Calculated properties

r²SCAN+rVV10 run on initially bare β-Si3N4(10-10), after adsorbing 3.0 H per nm², 1.32 nm² cell (remark: a rebuilt layer, which a real surface needn't reach) finished: shift of the vacuum level from the unmodified surface (against the potential deep in the slab) = -0.74 eV
HSE06//r²SCAN+rVV10 run on structurally rearranged, initially clean (001) face of monoclinic ZrO2 that has adsorbed 11.2 HCl molecules per square nanometer, in-plane supercell area: 1.07 nm2 (remark: a rebuilt layer, which a real surface needn't reach) finished: shift of the vacuum level from the unmodified surface (against the potential deep in the slab) = 1.21 eV
r²SCAN+rVV10 run on surface obtained from bare rutile GeO2(110) by removing 0.9 O per nm² and incorporating 2 Br for every O lost, in-plane supercell area: 1.07 nm2 (remark: sensitive to the slab's thickness) finished: shift of the vacuum level from the unmodified surface (against the potential deep in the slab) = -0.07 eV
r²SCAN+rVV10 run on 4H-SiC(000-1), with one H on each top C atom, after replacing 3.1 H per nm² by Cl, 0.98 nm² cell (remark: on the hexagonally stacked one of this polytype's two terraces; this method missed its lab check on level shifts) finished: shift of the vacuum level from the unmodified surface (against the potential deep in the slab) = 1.27 eV